{"compound": "KSrRhH6", "space_group": "F-43m", "system": "Ru substituting for Rh, 1 in 8", "method": "DFT-PBEsol", "M_tot per cell [μ_B]": 1, "maximum local spin moment [μ_B]": 0.566}
{"compound": "chalcopyrite silver aluminum ditelluride", "system": "Fe_{Ag}, 1 out of 8", "method": "DFT-PBEsol", "M_tot per cell [μ_B]": 3, "maximum local spin moment [μ_B]": 2.669}
{"compound": "CdI2-type nickel(IV) oxide", "system": "Zn_{Ni}, x_Zn = 11.1%", "method": "DFT (LDA)", "M_tot per cell [μ_B]": 2, "maximum local spin moment [μ_B]": 0.241}
{"compound": "GaAl4BN6", "space_group": "P3", "system": "O_{N} (site 1 of 4), 1 out of 18", "method": "DFT-r2SCAN", "M_tot per cell [μ_B]": 1, "maximum local spin moment [μ_B]": 0.157}
{"compound": "Rb2KInF6", "space_group": "I4/m", "system": "Pb substituting for In, 1 in 4", "method": "DFT-PBEsol", "M_tot per cell [μ_B]": 1, "maximum local spin moment [μ_B]": 0.216}
{"compound": "Ba2ZrTiO6", "space_group": "P4mm", "system": "Nb_{Zr}, 1 out of 4", "method": "DFT-PBEsol", "remark": "doubtful", "M_tot per cell [μ_B]": 0.259, "maximum local spin moment [μ_B]": 0.030}
{"compound": "Rb2MnBr4", "space_group": "I4/mmm", "system": "Cs_{Rb}, 1 out of 8", "method": "vdW-DF-C09", "M_tot per cell [μ_B]": 0.000, "maximum local spin moment [μ_B]": 4.371}
{"compound": "Sr3AsSb", "space_group": "Pmmn", "system": "Te_{As}, 1 out of 6", "method": "DFT-PBEsol", "remark": "doubtful: the moment doesn't fit the electron count, so bands are partly filled on this k-mesh", "M_tot per cell [μ_B]": 0.832, "maximum local spin moment [μ_B]": 0.023}